Q: What does LDA give for a (010)-oriented orthorhombic CdHgSeTe surface (Pmc2₁) (7.7 Å film)?
A: The valence band maximum below the vacuum level is 5.2 eV.